Calculated properties

We ran DFT-r2SCAN on Sc2Hf3Fe (space group P63/mmc) and found that its elastic constant C33 is 142.6 GPa, its elastic constant C44 is 0.47 GPa and its Poisson's ratio (Hill average) is 0.424.
When a free-standing 2D crystal of ScSbSe₃ (+0.8% biaxial strain in its plane) is calculated with DFT-HSE06, the calculated smallest direct gap is 1.841 eV.
We ran DFT-PBEsol on MgGaAlS3Se (space group Cm) and found that its energy relative to the P1 order is 15.80 meV/atom.
We ran B3PW91 on SbS (space group C2/c) (at 3 GPa) and found that its calculated band gap is 1.11 eV.